Formula & Symmetry & System & Method & Remark & Result \\
\hline
Au1 Cu2 La2 & P4/mbm, tetragonal & neutral gold vacancy (VAu), 30-atom cell, from the pure elements & PET-OMat-S (machine-learned potential) & - & formation energy 2.13 eV \\
Ce1 Ni9 Si2 & I4$_{1}$/amd, tetragonal & neutral nickel antisite on the silicon site (NiSi), 24-atom cell, from the pure elements & HSE06 hybrid DFT & doubtful: it includes the strain energy of another functional's geometry & formation energy 2.92 eV \\
Hg4 O2 Se1 Te1 Tl8 & C2/m, monoclinic & - & DFT (PBEsol) & doubtful: the cell and its end members may not have kept one structure & mixing enthalpy with respect to P2/m Hg$_{2}$Tl$_{4}$SeO and P2/m Hg$_{2}$Tl$_{4}$TeO 3.719 meV per atom \\
Mg2Cd4SeTe5 & Pmm2 & neutral Te vacancy (site 2 of 5), 24-atom cell, from the pure elements & SevenNet-l3i5 (machine-learned potential) & - & formation energy 2.85 eV \\